| crystal | symmetry | experiment | theory | E_f [eV atom⁻¹] |
|---|---|---|---|---|
| SrHI | P-6m2 | - | r2SCAN+rVV10 | -1.34 |
| MnGe₃Te₄ | No. 156 | - | r2SCAN+rVV10 | -0.14 |
| Ca6SnN2Se | P4/mmm | - | HSE06 | -1.10 |
| RhSbTe | No. 31 | - | r2SCAN | -0.56 |
| cesium hydroxide | No. 36 | CsOH (Cmcm): formation enthalpy = -97.2 kcal/mol (298 K) | r2SCAN | -1.41 |
| Mg-In-Ga compound Mg₅InGa | No. 46 | - | r2SCAN | -0.12 |
| silver palladium oxide Ag₂PdO₂ | No. 71 | - | r2SCAN | -0.31 |
| C16 Zr₂Rh | - | - | r2SCAN+rVV10 | -0.57 |
| barium zinc beryllium oxide BaZnBe₂O₄ | No. 190 | - | r2SCAN | -2.58 |
| hafnium copper phosphide HfCu₂P₂ | No. 164 | - | r2SCAN | -0.71 |
| barium iridium silicide BaIr₂Si₂ | No. 139 | - | r2SCAN | -0.90 |
| normal spinel magnesium orthotitanate | No. 227 | formation enthalpy = -2164 kJ/mol, or -3.2046 eV/atom (298 K) | r2SCAN | -3.16 |
| yttrium aluminum carbide YAlC | No. 63 | - | r2SCAN | -0.33 |
| Yb₂O₂(CN₂) | No. 164 | - | r2SCAN | -2.08 |
| Lu₂SiBr₂ | No. 164 | - | HSE06+D3 | -1.48 |
| Nb₅B₈S₂ | No. 164 | - | r2SCAN+rVV10 | -0.88 |
| K₄OCl₂ | No. 12 | - | r2SCAN | -1.75 |
| barium samarium manganese oxide BaSmMn₂O₆ | No. 44 | - | r2SCAN | -2.75 |
| Li₃CrO₃F | No. 10 | - | r2SCAN+U | -2.43 |
| yttrium magnesium ruthenium chloride Y₃Mg₃RuCl | No. 129 | - | r2SCAN+rVV10 | -0.57 |
| lithium tantalum oxide Li₄Ta₂O₅ | No. 51 | - | r2SCAN+rVV10 | -2.36 |
| AgSn₅As₃P | No. 160 | - | r2SCAN+rVV10 | -0.03 |
| tantalum niobium germanide TaNb₂Ge | No. 131 | - | r2SCAN | -0.29 |
| strontium ruthenium hydride SrRuH₈ | No. 68 | - | r2SCAN | -0.30 |
| hafnium titanium technetium boride HfTiTcB₂ | No. 26 | - | r2SCAN | -0.87 |
| Ga3IrS3 | Cm | - | r2SCAN+rVV10 | -0.74 |
| iridium ditelluride | No. 12 | - | r2SCAN | -0.34 |
| AlBS₄ | No. 12 | - | r2SCAN | -0.63 |
| Pb(PF6)2 | P-4m2 | - | r2SCAN+rVV10 | -2.79 |
| Hg₃ZrTe₂Br₆ | No. 14 | - | r2SCAN+rVV10 | -0.92 |
| Ga₂GeP₂ | No. 44 | - | r2SCAN | -0.38 |
| sodium cyanide | No. 44 | NaCN (Fm-3m): formation enthalpy = -89.79 kJ/mol, or -0.3102 eV/atom (298 K) | r2SCAN+rVV10 | -0.30 |